{"formula": "fluorite-type NiSi2", "case": "-2.4% uniaxial deformation along [001], cell otherwise fixed", "xc": "GFN1-xTB (tight binding)", "E_strained − E_unstrained [meV atom⁻¹]": 2.674, "uniaxial stress (+ tensile, − compressive) [GPa]": -2.709}
{"formula": "Ge5Si", "sg": "Imm2, No. 44", "case": "(001) plane strained biaxially by -0.75%", "xc": "Tersoff (force field)", "E_strained − E_unstrained [meV atom⁻¹]": 1.215, "mean in-plane stress σ∥ (positive = tensile) [GPa]": -1.181}
{"formula": "Sn2CGe", "sg": "P63mc, No. 186", "case": "(0001) plane strained biaxially by -1%", "xc": "MACE-MPA-0 (machine-learned potential)", "E_strained − E_unstrained [meV atom⁻¹]": 1.308, "mean in-plane stress σ∥ (positive = tensile) [GPa]": -0.944}
{"formula": "Si2GeO6", "sg": "C2, No. 5", "case": "(010)-plane biaxial strain: +1.6%, cell clamped out of plane", "xc": "MACE-MPA-0 (machine-learned potential)", "E_strained − E_unstrained [meV atom⁻¹]": 2.560, "mean in-plane stress σ∥ (positive = tensile) [GPa]": 1.841}
{"formula": "ordered Cd0.125Zn0.875S", "sg": "P3m1, No. 156", "case": "+5.4% shear, axes [0001] and [1-100]", "xc": "Stillinger-Weber (force field)", "E_strained − E_unstrained [meV atom⁻¹]": 4.680, "shear stress τ [GPa]": 1.458}
{"formula": "zinc-blende CdSe", "case": "+0.75% shear, axes [001] and [110]", "xc": "r2SCAN meta-GGA", "E_strained − E_unstrained [meV atom⁻¹]": 0.112, "shear stress τ [GPa]": 0.170}
{"formula": "In2GaAlN4", "sg": "Pc", "case": "+1.6% biaxial strain in the (001) plane, other dimensions held", "xc": "DFT (PBEsol)", "E_strained − E_unstrained [meV atom⁻¹]": 7.437, "mean in-plane stress σ∥ (positive = tensile) [GPa]": 6.052}
{"formula": "AlB5N6", "sg": "P3m1, No. 156", "case": "uniaxially strained by -2% along [1-100]", "xc": "PET-OMat-S+D3(BJ) (machine-learned potential)", "E_strained − E_unstrained [meV atom⁻¹]": 5.909, "uniaxial stress (+ tensile, − compressive) [GPa]": -14.42}
{"formula": "epsilon-Ag3Sn", "sg": "Pmmn, No. 59", "case": "(001) plane strained biaxially by -1.6%", "xc": "PET-OMAD-S (machine-learned potential)", "E_strained − E_unstrained [meV atom⁻¹]": 3.422, "mean in-plane stress σ∥ (positive = tensile) [GPa]": -1.816}
{"formula": "Zn4SSe2Te", "sg": "Pmm2", "case": "+1% uniaxial strain along [100]", "xc": "Stillinger-Weber (force field)", "E_strained − E_unstrained [meV atom⁻¹]": 0.734, "uniaxial stress (+ tensile, − compressive) [GPa]": 1.006}
{"formula": "Cd2ZnCl6", "sg": "C2/m", "case": "+1.6% biaxial strain in the (010) plane", "xc": "DFT-LDA", "E_strained − E_unstrained [meV atom⁻¹]": 1.944, "mean in-plane stress σ∥ (positive = tensile) [GPa]": 0.864}
{"formula": "MnFeGa2F10", "sg": "C2/m, No. 12", "case": "(001) plane strained biaxially by -3%", "xc": "MACE-MPA-0 (machine-learned potential)", "E_strained − E_unstrained [meV atom⁻¹]": 10.33, "mean in-plane stress σ∥ (positive = tensile) [GPa]": -4.200}
{"formula": "KLaTi2O6", "sg": "Amm2", "case": "+1% biaxial strain in the (001) plane", "xc": "PET-MAD-S 1.6 (machine-learned potential)", "E_strained − E_unstrained [meV atom⁻¹]": 2.605, "mean in-plane stress σ∥ (positive = tensile) [GPa]": 3.433}
{"formula": "tetragonal LiInO2", "case": "(001) plane strained biaxially by -2.4%", "xc": "PET-MAD-S 1.6 (machine-learned potential)", "E_strained − E_unstrained [meV atom⁻¹]": 9.767, "mean in-plane stress σ∥ (positive = tensile) [GPa]": -5.898}
{"formula": "ordered Ga0.75Al0.25As", "sg": "Cm, No. 8", "case": "(010)-plane biaxial strain: -4.5%, cell clamped out of plane", "xc": "MACE-MPA-0 (machine-learned potential)", "E_strained − E_unstrained [meV atom⁻¹]": 56.84, "mean in-plane stress σ∥ (positive = tensile) [GPa]": -9.264}
{"formula": "hexagonal La2O3", "case": "(0001)-plane biaxial strain: +2.25%, cell clamped out of plane", "xc": "PET-OMAD-S (machine-learned potential)", "remark": "doubtful: it relaxed to a cell whose proportions differ from the given one's by over 8%", "E_strained − E_unstrained [meV atom⁻¹]": 17.91, "mean in-plane stress σ∥ (positive = tensile) [GPa]": 6.822}
{"formula": "HgZnTe2", "sg": "P-4m2", "case": "-4.5% uniaxial strain along [001]", "xc": "Stillinger-Weber (force field)", "E_strained − E_unstrained [meV atom⁻¹]": 7.409, "uniaxial stress (+ tensile, − compressive) [GPa]": -1.655}
{"formula": "γ-TiAl", "sg": "P4/mmm", "case": "-2.4% biaxial strain in the (100) plane", "xc": "MACE-MPA-0 (machine-learned potential)", "E_strained − E_unstrained [meV atom⁻¹]": 15.19, "mean in-plane stress σ∥ (positive = tensile) [GPa]": -6.391}
{"formula": "ordered RuGe0.25Si0.75", "sg": "R3, No. 146", "case": "(0001) plane strained biaxially by +1.5%", "xc": "DFT (PBEsol)", "E_strained − E_unstrained [meV atom⁻¹]": 7.903, "mean in-plane stress σ∥ (positive = tensile) [GPa]": 6.253}
{"formula": "Sn2GeTe3", "sg": "P-3m1, No. 164", "case": "(11-20) plane strained biaxially by +1%", "xc": "PET-MAD-S 1.6 (machine-learned potential)", "E_strained − E_unstrained [meV atom⁻¹]": 1.550, "mean in-plane stress σ∥ (positive = tensile) [GPa]": 0.788}
{"formula": "gamma-Mg2SiO4", "case": "uniaxially strained by +2% along [001]", "xc": "PET-OMAD-S+D3(BJ) (machine-learned potential)", "E_strained − E_unstrained [meV atom⁻¹]": 3.008, "uniaxial stress (+ tensile, − compressive) [GPa]": 5.133}
{"formula": "hexagonal GaP", "case": "(11-20) plane strained biaxially by +4.5%", "xc": "PET-MAD-S 1.6 (machine-learned potential)", "E_strained − E_unstrained [meV atom⁻¹]": 42.69, "mean in-plane stress σ∥ (positive = tensile) [GPa]": 7.102}
{"formula": "ordered GaAs0.2Sb0.8", "sg": "I-4m2, No. 119", "case": "(110) plane strained biaxially by +1%", "xc": "DFT (PBE)", "E_strained − E_unstrained [meV atom⁻¹]": 1.281, "mean in-plane stress σ∥ (positive = tensile) [GPa]": 0.780}
{"formula": "Te", "sg": "Pm-3m, No. 221", "case": "(110) plane strained biaxially by -1.5%", "xc": "MACE-MPA-0 (machine-learned potential)", "E_strained − E_unstrained [meV atom⁻¹]": 2.067, "mean in-plane stress σ∥ (positive = tensile) [GPa]": -0.679}
{"formula": "Sc3CoC4", "sg": "Immm", "case": "-1% biaxial strain in the (001) plane", "xc": "PET-MAD-S 1.6 (machine-learned potential)", "E_strained − E_unstrained [meV atom⁻¹]": 2.536, "mean in-plane stress σ∥ (positive = tensile) [GPa]": -3.727}
{"formula": "YLuTa2O8", "sg": "P2, No. 3", "case": "uniaxially strained by -3% along [100]", "xc": "DFT (PBE)", "E_strained − E_unstrained [meV atom⁻¹]": 4.197, "uniaxial stress (+ tensile, − compressive) [GPa]": -3.720}
{"formula": "ThCN", "sg": "C2/m, No. 12", "case": "(100) plane strained biaxially by +1%", "xc": "r2SCAN meta-GGA", "E_strained − E_unstrained [meV atom⁻¹]": 1.744, "mean in-plane stress σ∥ (positive = tensile) [GPa]": 1.096}
{"formula": "Li4InVO6", "sg": "Cm", "case": "-1% biaxial strain in the (001) plane", "xc": "DFT (PBEsol)", "E_strained − E_unstrained [meV atom⁻¹]": 0.794, "mean in-plane stress σ∥ (positive = tensile) [GPa]": -0.930}
{"formula": "HT-clinoenstatite MgSiO3", "case": "uniaxially strained by +2% along [010]", "xc": "PET-OMAD-S (machine-learned potential)", "E_strained − E_unstrained [meV atom⁻¹]": 1.571, "uniaxial stress (+ tensile, − compressive) [GPa]": 2.307}
{"formula": "W5GeSi9", "sg": "Fmm2", "case": "-2.4% uniaxial strain along [010]", "xc": "DFT (PBE)", "E_strained − E_unstrained [meV atom⁻¹]": 11.71, "uniaxial stress (+ tensile, − compressive) [GPa]": -11.37}
{"formula": "ordered ZnS0.6Te0.4", "sg": "C2, No. 5", "case": "+3% uniaxial deformation along [010], cell otherwise fixed", "xc": "PET-OMat-S (machine-learned potential)", "E_strained − E_unstrained [meV atom⁻¹]": 5.065, "uniaxial stress (+ tensile, − compressive) [GPa]": 2.260}
{"formula": "Ga2NP", "sg": "P3m1, No. 156", "case": "(0001) plane strained biaxially by +3%", "xc": "DFT (PBEsol)", "E_strained − E_unstrained [meV atom⁻¹]": 17.72, "mean in-plane stress σ∥ (positive = tensile) [GPa]": 5.931}